{"compound": "SrIn2Ge6As2", "space_group": "P-3m1", "method": "DFT (r2SCAN)", "atomic volume [Å³/atom]": 25}
{"compound": "GeW2O7", "space_group": "P1", "method": "r2SCAN+U+rVV10", "maximum on-site magnetic moment [Bohr magnetons]": 0.87, "saturation magnetic polarisation J_s [T]": 0.00, "energy change from FM to the most stable non-FM ordering [meV per magnetic atom]": -31}